With r²SCAN+rVV10, we obtain for Cl2I2PbTl2 (I4/mmm) a formation energy per atom of -0.96 eV per atom.

Calculations on Ti2PbC (P63/mmc) with DFT (r2SCAN) yield a σ_abs/V for a small spherical nanoparticle in water at λ = 400–700 nm of 13 μm²/μm³ and a σ_abs/V for a small spherical nanoparticle in water at λ = 700–1350 nm of 5.6 μm²/μm³.

Calculations on Er2O4SeSi (Pbcm) with r²SCAN shifted to the HSE06 gap (remark: 4f levels left out) yield a direct-transition absorption onset at α = 1 × 10⁴ cm⁻¹ of 3.80 eV, a computed absorption onset energy minus bandgap of 0.08 eV, a direct-transition absorption onset at α = 10 × 10⁴ cm⁻¹ of 3.94 eV, an α_direct at λ = 589 nm of 0.00 per μm and a theoretical maximum power conversion efficiency of a 0.5 μm thick solar cell from direct absorption of 0.3 %.

Calculations on Rb6Br2Cl3F (C2/m) with r²SCAN+rVV10 yield a 2p orbital population per F atom (occupied states) of 5.8 and a centre of gravity of the occupied F 2p states with respect to the top of the valence band of -0.92 eV.